Computed values

* ScAcF6 [R-3], point defect H_i, Δμ at the growth limit of lowest defect ΔH_f: r²SCAN with HSE06 band edges charge-state +1 formation energy (E_F at the VB maximum) -3.92 eV, charge-state 0 formation energy (E_F at the VB maximum) 2.96 eV, charge-state -1 formation energy (E_F at the VB maximum) 8.54 eV
* Mg2SnGeP4 [I-4], Sb on Ge's site, in the growth that favours it most: r²SCAN with HSE06 band edges charge-state +1 formation energy (E_F at the VB maximum) -0.05 eV, charge-state 0 formation energy (E_F at the VB maximum) 1.58 eV, charge-state -1 formation energy (E_F at the VB maximum) 3.58 eV
* Sn2ZnO5 [Cmcm], point defect O_i, Δμ at the growth limit of lowest defect ΔH_f: r²SCAN with HSE06 band edges charge-state +2 formation energy (E_F at the VB maximum) 1.30 eV, charge-state +1 formation energy (E_F at the VB maximum) 1.74 eV, charge-state 0 formation energy (E_F at the VB maximum) 2.57 eV, charge-state -1 formation energy (E_F at the VB maximum) 4.89 eV, charge-state -2 formation energy (E_F at the VB maximum) 6.25 eV
* Ba2MgGe2O7 [P-421m], N on O's site, site 2c at 0 0.5 0.84, in the growth that favours it most: r²SCAN with HSE06 band edges charge-state +1 formation energy (E_F at the VB maximum) 1.94 eV, charge-state 0 formation energy (E_F at the VB maximum) 2.83 eV, charge-state -1 formation energy (E_F at the VB maximum) 5.34 eV
* ZrLu2O5 [Cmcm], point defect Zr_Lu, Δμ at the growth limit of lowest defect ΔH_f: r²SCAN with HSE06 band edges (remark: further charges may be stable) charge-state +1 formation energy (E_F at the VB maximum) -4.32 eV, charge-state 0 formation energy (E_F at the VB maximum) 0.68 eV
* YSi3N5 [P212121], interstitial N, in the growth that favours it most: r²SCAN with HSE06 band edges charge-state +1 formation energy (E_F at the VB maximum) 2.33 eV, charge-state 0 formation energy (E_F at the VB maximum) 4.56 eV, charge-state -1 formation energy (E_F at the VB maximum) 6.97 eV, charge-state -3 formation energy (E_F at the VB maximum) 12.94 eV
* Os2Mg4LiH13 [P6_3/mmc], point defect Vac_H, Wyckoff site 2b, x = 0, y = 0, z = 0.25, at equilibrium with the host's decomposition phases: r²SCAN with HSE06 band edges (remark: further charges may be stable) charge-state +1 formation energy (E_F at the VB maximum) -2.35 eV, charge-state 0 formation energy (E_F at the VB maximum) 0.81 eV, charge-state -1 formation energy (E_F at the VB maximum) 4.29 eV
* zincblende GeSi [F-43m], point defect Cu_Ge, Δμ at the growth limit of lowest defect ΔH_f: r²SCAN with HSE06 band edges (remark: further charges may be stable) charge-state 0 formation energy (E_F at the VB maximum) 2.47 eV, charge-state -1 formation energy (E_F at the VB maximum) 2.50 eV, charge-state -2 formation energy (E_F at the VB maximum) 3.33 eV, charge-state -3 formation energy (E_F at the VB maximum) 4.53 eV
* Cd2HgMgS4 [I-42m], point defect Li_Mg, Δμ at the growth limit of lowest defect ΔH_f: r²SCAN+rVV10 with HSE06 band edges charge-state +1 formation energy (E_F at the VB maximum) 0.22 eV, charge-state -1 formation energy (E_F at the VB maximum) 1.47 eV
* HgMg2S3 [Fdd2], point defect Pm_Hg, Δμ at the growth limit of lowest defect ΔH_f: r²SCAN with HSE06 band edges (remark: further charges may be stable) charge-state +1 formation energy (E_F at the VB maximum) -0.48 eV, charge-state -1 formation energy (E_F at the VB maximum) 4.78 eV
* Ag2CdSiSe3S [Cm], interstitial H, in the growth that favours it most: r²SCAN+rVV10 with HSE06 band edges charge-state +1 formation energy (E_F at the VB maximum) 0.70 eV, charge-state -1 formation energy (E_F at the VB maximum) 2.79 eV
* Tm4O4(BO3)Cl [P21/c], F on O's site, site 4e at 0.08 0.62 0.59, in the growth that favours it most: r²SCAN with HSE06 band edges charge-state +1 formation energy (E_F at the VB maximum) -3.46 eV, charge-state -1 formation energy (E_F at the VB maximum) 7.85 eV